Computed values

* CoNiGeSi (Pmc2$_1$, #26): SevenNet-l3i5 (machine-learned potential) (remark: doubtful: it relaxed to a cell whose proportions differ from the given one's by over 8%; without LO-TO splitting) maximum zone-center phonon frequency (no LO-TO splitting) 350 cm⁻¹
* HfZr2N3 (Immm): DFT-PBE (remark: without LO-TO splitting) maximum zone-center phonon frequency (no LO-TO splitting) 497 cm⁻¹
* tin zinc oxide (Sn$_7$ZnO$_8$) (Cm, #8): SevenNet-0+D3(BJ) (machine-learned potential) (remark: without LO-TO splitting) maximum zone-center phonon frequency (no LO-TO splitting) 466 cm⁻¹
* ruthenium cobalt silicide (RuCoSi$_2$) (P2$_1$, #4): PET-OMat-S (machine-learned potential) (remark: without LO-TO splitting) maximum zone-center phonon frequency (no LO-TO splitting) 442 cm⁻¹
* manganese iron telluride (MnFeTe$_2$) (P$\bar{3}$m1, #164): PET-OMat-S (machine-learned potential) (remark: without LO-TO splitting) maximum zone-center phonon frequency (no LO-TO splitting) 202 cm⁻¹
* InGa4As5 (R3m): MACE-MPA-0 (machine-learned potential) (remark: without LO-TO splitting) maximum zone-center phonon frequency (no LO-TO splitting) 250 cm⁻¹
* Ta$_2$NbCN$_2$ (Amm2, #38): MACE-MPA-0 (machine-learned potential) (remark: without LO-TO splitting) maximum zone-center phonon frequency (no LO-TO splitting) 568 cm⁻¹
* Fe2SeTe (P-6m2): PET-OMat-S (machine-learned potential) (remark: without LO-TO splitting) maximum zone-center phonon frequency (no LO-TO splitting) 167 cm⁻¹
* InBP$_2$ (P3m1, #156): DFT-PBE (remark: without LO-TO splitting) maximum zone-center phonon frequency (no LO-TO splitting) 693 cm⁻¹
* zirconium gold phosphide (Zr$_4$AuP) (P4/mcc, #124): DFT-PBEsol (remark: without LO-TO splitting) maximum zone-center phonon frequency (no LO-TO splitting) 318 cm⁻¹
* As$_4$P$_3$Br$_3$ (Cm, #8): PET-MAD-S 1.6+D3(BJ) (machine-learned potential) (remark: without LO-TO splitting) maximum zone-center phonon frequency (no LO-TO splitting) 375 cm⁻¹
* WMoGe$_2$Si$_2$ (C2/m, #12): PET-MAD-S 1.6 (machine-learned potential) (remark: without LO-TO splitting) maximum zone-center phonon frequency (no LO-TO splitting) 372 cm⁻¹